Be2NiO3 (beryllium nickel oxide) (P42/mmc), (101) surface, ISPIN = 1 by r2SCAN => surface energy γ 1.65 J/m^2
Rb2Mo3O9(TeO3) (P31c), (10-10) surface by r2SCAN => surface energy γ 0.37 J/m^2
Ti4GeN3 (P63/mmc), (10-10) surface by r2SCAN => surface energy γ 1.76 J/m^2
chalcopyrite CuBSe2(110) slab by r2SCAN+rVV10 => surface energy γ 0.46 J/m^2
antifluorite potassium oxide(111) slab (Fm-3m) by r2SCAN => surface energy γ 0.24 J/m^2
MgCN2 (magnesium cyanamide) (I-42d), (100) surface by r2SCAN+rVV10 (remark: may be polar) => surface energy γ 3.49 J/m^2
Pt3Cu2In3 intermetallic (Cmcm), (110) surface by r2SCAN => surface energy γ 1.21 J/m^2
Rb2Ba2Mg7Ga4F24(0001) slab (P-3m1) by r2SCAN => surface energy γ 0.46 J/m^2